crystal; theory; remark; log10(k∞,max/s⁻¹) at 200 °C; log10(k∞,max/s⁻¹) at 300 °C; log10(k∞,max/s⁻¹) at 400 °C
gas-phase reaction MoF5(SH) → MoF5 + SH; a collision-limit estimate on r2SCAN-D4//PBE0-D3(BJ); not checked against measurements; 0.1; 3.3; 5.5